First-principles data

Within PET-OMat-S (machine-learned potential), N4 Nb1 Ta2 V1 (Pmm2, No. 25) (remark: without LO-TO splitting) is found to have a top zone-centre optical mode of 670 cm^-1. Within PET-MAD-S 1.6+D3(BJ) (machine-learned potential), gamma-GaSe (R3m) (+1.6% uniaxial strain along [11-20], other dimensions held) (remark: without LO-TO splitting) is found to have a top zone-centre optical mode of 301 cm^-1. In experiments on unstrained GaSe (γ, R3m), the highest zone-centre phonon is 307.4 cm⁻¹ (single crystal, 298 K, A1 mode, Raman scattering). N1 Ti2 Zn1 (R-3m, No. 166) was studied in HSE12s, where its computed band gap Eg equals 0.00 eV. Within N12, Cu1 Mg1 Y2 (P4mm, No. 99) (fixed MgY2Ag cell) is found to have a magnetic moment of 0.00 μ_B/atom.